DFT results

1. Ta2FeGa3 (P63/mmc): r²SCAN (remark: metallic, and in good metals electrons carry most of the heat) B/G 1.70, longitudinal wave speed cL 5.20 km s⁻¹, vt 2.98 km s⁻¹, mean sound speed 3.32 km s⁻¹, Debye temperature 404 K, minimum phonon thermal conductivity 1.0 W/(m·K)